Q: What does HISS give for the (100) surface of Ba2CuGe2O7 (P-421m) (12.7 Å film)?
A: The net spin moment is 0.08 μ_B/atom.